- La$_2$Pd$_2$Te (P4/mbm, no. 127): MACE-MPA-0 (machine-learned potential) lowest optical phonon at the zone centre (negative if imaginary) 24.31 cm⁻¹
- Hf$_9$PSe$_{20}$Te$_9$Zr$_6$ (P31m, no. 157): r2SCAN+D3(BJ) lattice constant a 6.602 Å, lattice constant c 32.01 Å
- ZrTiSb2 (P21), (100) surface, 11.0 Å film: DFT (LDA) work function 4.27 eV
- CrFe$_2$Ni$_5$ (I4/mmm, no. 139): DFT-PBEsol (remark: doubtful) formation energy -0.02 eV/atom
- AsHf$_2$P (R3m, no. 160), (11-20) surface plane, 10.9 Å thick layer: DFT-PBEsol work function 4.03 eV
- Ga$_2$GeMgN$_4$ (I-42m, no. 121), (1 0 0) surface plane, 11.4 Å thick layer: mBEEF calculated band gap 0.32 eV
- Nb$_2$RuTa$_2$ (I4/mmm, no. 139), (0 0 1) surface plane, 16.3 Å thick layer: AM05 (remark: doubtful: it includes the strain energy of another functional's geometry) surface energy 3.57 J/m2
- GaHfPdRu (I-4m2, no. 119), (1 0 0) surface plane, 10.5 Å thick layer: hybrid DFT (HSE06) work function 4.13 eV
- GaNbO$_6$Sr$_2$ (I4/m, no. 87), (1 0 0) surface plane, 5.5 Å thick layer: DFT (r2SCAN) mean distance to the nearest neighbour 1.986 Å, distance between the film's outermost nuclei 4.971 Å, shortest distance between two atoms 1.809 Å
- AlNZr$_3$, slab model of the (110) surface, thickness ≈ 10 Å: DFT (LDA) density of states within about 0.2 eV of the Fermi level 0.872 states/eV per atom
- Ag3Ga2AlSe6 (I-4): DFT-PBEsol volume 24.2 Å³/atom
- Co4Ni (Immm), (010) surface, 5.2 Å film: hybrid DFT (HSE06) calculated band gap 0.00 eV
- AuCsSe$_2$Te (C2/c, no. 15), (0 0 1) surface plane, 14.5 Å thick layer: OFR2 electron affinity 3.17 eV
- zinc (R-3m, no. 166): DFT-PBEsol density of states within about 0.4 eV of the Fermi level 0.259 states/eV per atom
- Cd$_2$MgS$_7$Zn$_4$ (Cm, no. 8), point defect v$_{\mathrm{Cd}}$[0] (site 1 of 2), 28-atom supercell, elemental reference states: DFT (r2SCAN) formation energy 4.45 eV
- AsCdGePSn (P1, no. 1): BLYP density of states within about 0.4 eV of the Fermi level 0.106 states/eV per atom